DFT results

With r²SCAN, we obtain for V2Au3N (space group P-3m1) a density of 13.83 g/cm³, an energy above competing phases of 15 meV/atom, a cohesive energy of 4.60 eV/atom and a states at Fermi level of 0.44 per eV per atom.